Task: estimate the hybrid DFT (HSE06) result for Ga on Zr's site next to a vacancy of O in monoclinic ZrO2 (P21/c) (charge 0, spin 1/2, on the O site with 3 Zr at a mean 2.09 Å, about C1 symmetry, nucleus: O with 1 Ga at 1.91 Å and 2 Zr at 2.04 to 2.16 Å, 4.04 Å from the atom with the most spin) (remark: this charge is never the stable one).
Answer: net p-electron spin within the atom's projector augmented-wave sphere 0.011 electrons

Q: What does rev-vdW-DF2 give for the reaction SiN(CH3)2* + H* → HN(CH3)2* + Si* on Si/Ti-terminated Ti5Si3(0001) (remark: not checked against measurements; the program warned about an electronic state)?
A: The energy of reaction with all species adsorbed separately is 1.32 eV.